With RPBE ΔSCF on r2SCAN+rVV10 geometries, we obtain for a C atom (bonded to 3 H and C) of intact adsorbed Pt(MeCp)Me3 on bare (111)-oriented rhodium surface (coverage = 1.01/nm2) (remark: its lab check passed, but had no case like this; partly dissociated, with a bond stretched by over 18%) a C 1s binding energy (referenced to the Fermi level, calibrated to one measured line) of 284.03 eV.